DFT results

Within rev-vdW-DF2//r²SCAN+rVV10, the etch step (*Si)2(*SiH)Si(NH2) + HF(g) + HF(g) → (*Si)2(*SiH)SiF + HF(g) + NH3(g) (HF replacing NH2, with a second HF as the proton's relay) on Si(100)-2×1 with each dimer capped by one NH2 and one H and all NH2 aligned along one side of the row (cell area 1.18 nm²) (remark: r2SCAN+rVV10 missed its lab check on barriers; a higher saddle may lie on the way; the saddle covers only a later part of the step; the saddle covers only part of the step) is found to have a backward barrier from the surface-bound products of 0.21 eV. Within GGA-PBEsol, the band of the Hf-O stretch of OH bonded to two Hf (mixed with the antisymmetric Hf-O stretch of O bonded to three Hf and Mo; one mode per cell) at the reacting site after the step O-H* + MoF6 → O-MoF5* + HF on hydroxylated (-111) face of monoclinic-phase HfO2 with singly coordinated OH at 2.3 nm⁻² and bridging OH at 2.3 nm⁻² (1.3 nm² surface cell) (remark: not checked against measurements; other bonds also changed, which the equation doesn't show; the product may have lower forms; less sure, as it couples to atoms that were held; rough, from few k-points) is found to have an IIR per cell (in-plane, x + y) of 100 km/mol. Within PW6B95-D3(BJ)//ωB97X-D3(BJ), the addition channel of the gas-phase OsO4 + SiH2Cl2 reaction leading to OsO3(SiH2ClO)Cl (remark: not checked against measurements) is found to have a ΔH‡(298 K) relative to separated reactants on the singlet surface of 99.5 kJ mol⁻¹. Within ωB97M-V/C-PCM//B3LYP-D4, Si-H cleavage by NH2O⁻(aq) in Si(SiH3)2F-H (cluster model for Si) (with 3 extra explicit water molecules and 1 M etchant, via an associative route) (remark: this method missed its lab check) is found to have a Gibbs free energy of activation ΔG‡ at 25 °C for the greatest climb from the reactants or any previously reached minimum (whether or not on the path) of 79.9 kJ mol⁻¹ and a common logarithm of the transition-state theory (TST) rate per bond per second in 1 molar etchant at 25 °C of -1.2. The recoil ejection of H from the surface of H/Cu(111) at a coverage of 13.7 atoms/nm² (outermost H atom with 3 H-Cu bonds to the surface, 2.76 eV recoil along the outward surface normal, 0.66 nm² cell, 0 K, single trajectory) was studied in r²SCAN molecular dynamics, where its restoring force on the hydrogen atom at t = 2.42 fs equals 1.80 eV/Å, its restoring force on the hydrogen atom at t = 5.38 fs equals 1.98 eV/Å, its restoring force on the hydrogen atom at t = 9.9 fs equals 0.74 eV/Å and its restoring force on the hydrogen atom at t = 15.62 fs equals 0.31 eV/Å. Within PBEsol on HSE06 geometries, Si on Al's site next to Zr on Al's site in wurtzite AlN [P63mc] (charge 0, spin 1, about C1 symmetry, nucleus: Al with 4 N at 1.84 to 1.91 Å, 3.19 Å from the atom with the most spin) (remark: the sign means little, as η is near 1) is found to have a ²⁷Al quadrupolar coupling constant of 3.11 MHz. Within HSE06 ΔSCF, a Ga atom (bonded to 4 N at 1.92 to 2.02 Å; 2.4 Å from the defect's centre; 3.5 Å into the GaN from the interface at the Ga face (0001) of GaN) at interstitial H (charge +1; 1.3 Å into the GaN from the interface at the Ga face (0001) of GaN) in a stack of GaN(0001)–Al2O3 interface structure (remark: atoms' shifts narrowly missed their lab check; one small model of the interface; the glass has partly ordered) is found to have a Ga 2p core-level shift relative to the same atom in the defect-free structure of 0.38 eV. Si2H6 on Si-terminated tetragonal WSi2(112) with 12.9 preadsorbed O atoms per nm² (supercell area of 1.24 nm²) was studied in rev-vdW-DF2 (remark: this method missed its lab check on clean surfaces; the surface itself rearranges; may include a further rebuilding of the surface; it binds differently on the clean surface), where its weakening of adsorption relative to the clean surface (positive if weaker) equals -0.22 eV. A complex of a vacancy on the antimony sublattice and hydrogen in an interstitial position in GaSb (charge state 0) was studied in r²SCAN (remark: such values missed their lab check, which had only other elements; one k-point can split like atoms by about 0.3 eV), where its Ga 2p initial-state CLS (binding-energy scale, perfect-crystal reference) of one atom at a distance of 2.1 Å from the defect centre equals -0.65 eV, its initial-state contribution to the Ga 2p XPS binding-energy shift from the pristine crystal, averaged over 2 atoms 2.4 Å from the defect centre equals 0.33 eV, its Ga 2p initial-state CLS (binding-energy scale, perfect-crystal reference) of one atom at a distance of 3.3 Å from the defect centre equals 0.61 eV, its initial-state contribution to the Sb 3d XPS binding-energy shift from the pristine crystal, averaged over 3 atoms 3.9 Å from the defect centre equals -0.11 eV, its initial-state contribution to the Sb 3d XPS binding-energy shift from the pristine crystal, averaged over 2 atoms 4.0 Å from the defect centre equals 0.00 eV and its initial-state ΔEB(Sb 3d) w.r.t. perfect crystal (avg. of 2 atoms at r = 4.4 Å from defect center, lower-valued of 2 site types at this r) equals -0.09 eV. Within r²SCAN, an O atom (neighbours Ga at 1.91 Å (which has 5 O), Ga at 1.93 Å (5 O), In at 2.31 Å (5 O), In at 2.50 Å (6 O); 2.71 Å from the defect) at interstitial H (charge -1; as H on metal; nearest metals In at 1.8 Å, In at 2.1 Å, Ga at 2.7 Å, In at 3.2 Å and Ga at 3.4 Å) in amorphous In-Ga-O with In:Ga = 1:1 (remark: not checked against measurements; a learned potential made the glass; usually not the lowest form at this charge; includes a lasting rearrangement of the glass; without the cell's charged background, about 0.2 eV higher per unit of positive charge; with the core hole its sign may differ) is found to have an O 1s BE shift (initial state only) vs. mean O BE of the defect-free film of 0.03 eV and an initial-state O 1s core-level binding energy shift relative to the same atom in the defect-free structure of 0.68 eV. Within r²SCAN, Be-Hf codoped zincblende GaN with 16.7% and 16.7% of the cations replaced, respectively (fully relaxed, single Ga32Be8Hf8N48 SQS) (remark: not checked against measurements; sensitive to the k-mesh or electronic state) is found to have a total energy relative to the wurtzite structure of 21.9 meV per formula unit. the reaction Ir(cod)(Cp)* + O* → Ir(cyclo[CCHCHCHCH])(cod)* + OH* on Ir(211) precovered with 7.7 O per nm² (1.82 nm² cell, cod: 1,5-cyclooctadiene) was studied in harmonic transition-state theory on optB88-vdW//rev-vdW-DF2 (remark: the same calculation in rev-vdW-DF2 missed its lab check on clean surfaces' barriers; the barrier may be too low, as DFT didn't follow the whole path; may be too fast, as any rise to the separated fragments isn't counted), where its log₁₀(k1/s⁻¹), forward step, per site with θ = 1 for each adsorbed reactant, T = 200 °C equals 6.0, its log₁₀(k1/s⁻¹), forward step, per site with θ = 1 for each adsorbed reactant, T = 300 °C equals 7.2 and its log₁₀(k1/s⁻¹), forward step, per site with θ = 1 for each adsorbed reactant, T = 400 °C equals 8.1. The ligand transfer F* + TiCl4 → Cl* + TiFCl3, which hands Cl to a top La atom (originally bonded to 9 F; already with 2 Cl in place of as many F) on LaF3(0001) slab (1.33 nm² supercell) was studied in r²SCAN+rVV10 (remark: other bonds change too), where its ΔZPE of activation from the adsorbed state equals 0.00 eV, its zero-point energy correction to the transition-state energy, relative to the separated reactants equals 0.02 eV and its zero-point vibrational energy correction to the overall reaction energy, separated reactants to separated products equals 0.01 eV. Within r²SCAN, a complex of calcium on the yttrium site and hafnium on the yttrium site in C-type O3Y2 (charge 0, on the Y site with 6 O at 2.25 to 2.33 Å and the Y site with 6 O at 2.28 Å, atom: O with 1 Hf at 2.05 Å, 2 Y at 2.28 to 2.37 Å and 1 Ca at 2.46 Å, 2.1 Å from the defect) is found to have an O Bader charge q (ground state) of -1.42 e and a Δq_Bader(O) relative to the pristine bulk of 0.05 e. Within r²SCAN+rVV10//rev-vdW-DF2, the reaction Mo(C6H6)(CO)3* → Mo(cyclo[CCHCHCHCHCH])(CO)3* + H* on Mo(110) precovered with 11.4 H per nm² (supercell area of 1.75 nm²) (remark: the same calculation in rev-vdW-DF2 missed its lab check on clean surfaces' barriers; the barrier may be too high, as the path starts above the reactants' lowest state; it binds differently on the clean surface) is found to have a TS energy shift, covered minus clean surface, gas-referenced of 2.05 eV. Within LAK on r²SCAN geometries, a Ga atom (bonded to 4 O; 2.49 Å from the defect) at interstitial H (charge +1; as a hydroxyl; nearest metals Ga at 2.5 Å, In at 2.6 Å, In at 2.6 Å, In at 2.9 Å and In at 3.1 Å) in non-crystalline In–Ga–Zn oxide with [In]:[Ga]:[Zn] = 5:1:3 (remark: such values missed their lab check; a learned potential made the glass; the sign means little, as η is near 1) is found to have a quadrupole interaction constant C_Q of the ⁷¹Ga nucleus of 19.6 MHz. Within HSE06 on r²SCAN geometries, O interstitial at an a-type TED in GaN [P6_3mc] (Burgers vector 1/3⟨11-20⟩, line along [0001], glide plane (1-100), core structure: 5/7 ring, one defect per 10.4 Å of line) (remark: the same calculation in r2SCAN missed its lab check in Si) is found to have a segregation energy to the dislocation with EF at VBM + 1.6 eV, sign chosen so that positive means attraction of 4.07 eV and a segregation energy to the dislocation with EF at VBM + 2.8 eV, sign chosen so that positive means attraction of 4.12 eV. Within optB88-vdW//rev-vdW-DF2, the step CH3CH2I* → C2H5* + I* on hfac-precovered Ru(0001) (1.3 hfac/nm²) (1.59 nm² cell, hfac: hexafluoroacetylacetonate) (remark: not checked against measurements) is found to have a ΔrE for separately adsorbed species of -1.38 eV. a freestanding (101)-oriented tetragonal ZrO2 (P42/nmc) thin film with a thickness of 6 cation layers (indexed on a 3.6 × 3.6 × 5.2 Å cell, with 2 H2O taken up on each face, doped with 2 N for O and 1 O vacancy per 45 Å² cell, dopants in the middle layers) was studied in r²SCAN+rVV10 (remark: not checked against measurements; sensitive to the arrangement of H; the k-mesh can miss a band edge), where its ionisation energy on the higher-vacuum-level side equals 6.42 eV, its ionisation energy on the lower-vacuum-level side equals 6.25 eV, its electron affinity (EA) at the higher-vacuum-level face equals 2.33 eV, its E_vac − E_CBM on the side where the vacuum level is lower equals 2.16 eV and its theoretical band gap (counting any surface states) equals 4.09 eV. Within r²SCAN, the F dopant at the O site of amorphous In-Zn-O with cation ratio In:Zn = 1:3 (at the oxygen site bound to zinc at 1.92 and 2.15 Å and to indium at 2.17 and 2.43 Å prior to defect formation) (remark: a learned potential made the glass; not checked against measurements; one site in one model) is found to have a Fermi level, counted upwards from the conduction band minimum, at which the ion takes two electrons and parts into a neutral O vacancy and a distant ion (charge +1) of 1.00 eV. Within ωB97X-D3(BJ), the gas-phase reaction Hf(MeCp)2(CH3)2 + cyclo[OSiH2OSiH2] → Hf(OSiH2OSiH2(cyclo[C(CH3)CHCHCHCH]))(MeCp)(CH3)2 (second reactant: a molecular model of a siloxane ring of two Si; surface modeled: silica) is found to have a second reactant's reacting Si–O bond length of 1.68 Å, a MBO of the reacting Si–O bond in reactant 2 of 1.06 and a q_Hirshfeld(Si) at the reaction site in reactant 2 of 0.5 e. Platinum on the titanium site in tetragonal BaO3Ti [P4mm] was studied in r²SCAN with HSE06 band edges (remark: the perfect host is probably unstable at 0 K; a charge may not be stable), where its ZPL (e⁻ capture at q = +1) equals 2.41 eV, its reorganisation energy λ for electron capture by a centre of charge +1 equals 0.63 eV, its mean phonon energy of the q → q − 1 electron-capture transition with q = +1 equals 76 meV, its lower-bound estimate of the Huang–Rhys parameter S for electron trapping in charge state +1 equals 8.4, its classical electron capture barrier ΔEb (initial charge +1) equals 1.24 eV and its emission linewidth at 300 K for electron capture by the +1 charge state equals 0.54 eV. Within HSE06 on r²SCAN geometries, an In atom (with a share of the trapped electrons; neighbours O at 2.11, 2.18 and 2.20 Å; nearest metal Zn at 2.90 Å; 1.57 Å from the defect) at an O vacancy (charge 0; the missing O was bonded to 2 In and 2 Zn; nearest metals In at 1.6 Å, Zn at 1.9 Å, In at 2.2 Å, Zn at 2.7 Å and In at 3.8 Å) in amorphous In-Zn oxide (In:Zn = 5:1) (remark: such values missed their lab check, which had only other elements; a learned potential made the glass; it may ionize in a larger cell) is found to have a ¹¹⁵In quadrupolar coupling constant C_Q of -140 MHz and a quadrupolar asymmetry of 0.73. Within r²SCAN, an O atom (bonded to 1 In and 2 Ga; 3.14 Å from the defect) at an O vacancy with one H 3.4 Å away (charge +1; as H on metal; the missing O was bonded to 1 In and 3 Ga; the metals nearest to the vacant site are Ga at 1.8 Å, Ga at 2.0 Å, Ga at 2.2 Å, In at 2.7 Å and Ga at 3.3 Å) in amorphous In-Ga-O with In:Ga = 1:2 (remark: not checked against measurements; a learned potential made the glass; without the cell's charged background, about 0.2 eV higher per unit of positive charge; with the core hole its sign may differ) is found to have an O 1s BE shift (initial state only) vs. mean O BE of the defect-free film of -0.30 eV and an initial-state O 1s core-level binding energy shift relative to the same atom in the defect-free structure of 0.02 eV. Within RPBE//r²SCAN+rVV10, the removal of one surface atom as SiHF2(g) on 4H-SiC(0001), with one H on each top Si atom, after adsorbing 6.1 HF per nm² (0.98 nm² cell) (remark: not checked against measurements; a rebuilt layer, which a real surface needn't reach; an upper bound; on the hexagonally stacked one of this polytype's two terraces) is found to have a minimum removal energy over the sites sampled, any ligands coming from the surface of 2.33 eV. The reaction O-SiH2(SiH3)* + NH3 → O-SiH2(NH2)* + SiH4 (co-reactant's ligand exchange; following O-H* + Si3H8 → O-SiH2(SiH3)* + SiH4; the grafted Si is bonded to one O of the surface) on hydroxylated α-cristobalite SiO2(101) (single silanols, 4.9 OH/nm²) (cell area 1.63 nm²) was studied in RPBE//r²SCAN+rVV10 (remark: r2SCAN+rVV10 missed its lab check on barriers; a higher saddle may lie on the way), where its E(TS) − E(adsorbed reactants) equals 1.71 eV, its TS energy relative to isolated reactants equals 1.30 eV and its backward activation energy from the adsorbed product complex equals 1.74 eV. the gas-phase reaction Mo((CH3)3CN)2(N(CH3)2)2 + SiH3OH → Mo((CH3)3CNH)((CH3)3CN)(N(CH3)2)2(OSiH3) (second reactant: a molecular model of a lone silanol, in its smallest model; surface modeled: silica) was studied in PW6B95-D3(BJ)//ωB97X-D3(BJ) (remark: not checked against measurements), where its ΔH‡(298 K) relative to separated reactants on the singlet surface equals 14.0 kJ mol⁻¹. iron cluster (n = 6) on a bare WC(0001) substrate with an tungsten-terminated surface (non-reacted adsorption configuration) was studied in r²SCAN+rVV10 (remark: this method missed its lab check; a larger cell may hold a lower, longer shape; its magnetic state differs between methods), where its total energy difference, heaped or upright configuration minus flat-lying configuration equals 1.42 eV. Within r²SCAN, an O atom (neighbours Ga at 1.88 Å (which has 4 O), Ga at 1.95 Å (5 O), Ga at 1.95 Å (4 O); 3.85 Å from the defect) at an O vacancy (charge 0; the missing O was bonded to 2 Ga and 1 Zn; nearest metals Ga at 1.5 Å, Ga at 1.6 Å, Zn at 2.7 Å, Ga at 3.0 Å and Ga at 3.5 Å) in non-crystalline In–Ga–Zn oxide with [In]:[Ga]:[Zn] = 1:4:1 (remark: not checked against measurements; a learned potential made the glass; with the core hole its sign may differ) is found to have an O 1s BE shift (initial state only) vs. mean O BE of the defect-free film of 0.81 eV and an initial-state O 1s core-level binding energy shift relative to the same atom in the defect-free structure of 0.96 eV. Within r²SCAN+rVV10//rev-vdW-DF2, the reaction RhCp(CO)2* + O* → Rh(cyclo[CCHCHCHCH])(CO)2* + OH* on Rh(100) (remark: this method puts whole depositions too far uphill; an adsorbate's ring lies on the surface, and has nearly left its metal) is found to have a ΔrE for separately adsorbed species of -0.63 eV. A Ga atom (bonded to 4 O; 3.71 Å from the defect) at an O vacancy holding one H (charge -1; as H on metal; the missing O was bonded to 1 In, 1 Ga and 1 Zn; nearest metals Ga at 1.8 Å, Zn at 2.1 Å, In at 2.6 Å, Zn at 3.0 Å and Ga at 3.2 Å) in non-crystalline In–Ga–Zn oxide with [In]:[Ga]:[Zn] = 1:2:1 was studied in r²SCAN (remark: not checked against measurements; a learned potential made the glass; it may ionize in a larger cell; metals trap two of the electrons, and in HSE06 such forms are almost never as stable as charge +1; without the cell's charged background, about 0.2 eV higher per unit of positive charge; with the core hole its sign may differ), where its Ga 1s BE shift (initial state only) vs. mean Ga BE of the defect-free film equals -0.31 eV and its initial-state Ga 1s core-level binding energy shift relative to the same atom in the defect-free structure equals -0.30 eV. Within r²SCAN+rVV10, a bilayer of GaSe-type Ga2SeTe (Se-Ga-Ga-Te from the bottom) on GaSe-type Ga2SeTe (Te-Ga-Ga-Se from the bottom) midway between AbbA BaaB and AbbA CbbC stacking (anion positions in capital letters, lowest atomic plane first) (remark: not checked against measurements) is found to have an energy difference from the AbbA BaaB stacking of 15.38 meV per unit cell and a perpendicular distance between facing atomic planes of neighbouring layers of 3.372 Å.